Calculated properties

| crystal | method | interface energy [J/m²] |
|---|---|---|
| Hf₂Pd contact to diamond(001) | DFT (r2SCAN) | 2.84 |
| BaSi₆ contact to InP(001) | DFT (r2SCAN) | -0.64 |
| Pt contact to AlGaN₂(0001̄) | DFT (r2SCAN) | 0.42 |
| NbIr3 on AlN(0001) | DFT (r2SCAN) | 2.54 |
| Y₃Ge₅ contact to AlN(0001) | DFT (r2SCAN) | 1.48 |
| Pt₃In contact to AlN(0001̄) | DFT (r2SCAN) | 1.68 |
| Au₂Bi contact to Si(001) | DFT (r2SCAN) | 0.44 |
| ZrVSi contact to AlGaN₂(0001̄) | DFT (r2SCAN) | 0.54 |